First-principles data

Compound & Symmetry & Case & Theory & Result \\
\hline
YRe$_2$SiC & #63 & - & optB88-vdW & mean density of states in a window of roughly ±0.4 eV centred on E$_F$ 0.506 states/eV per atom \\
WSiC$_2$ & #186 & neutral vacant tungsten site ($\mathrm{Va_{W}}$), 32-atom cell & DFT (PBEsol) & average outward displacement of the defect's nearest neighbors 0.093 Å; largest displacement of a host atom 0.107 Å \\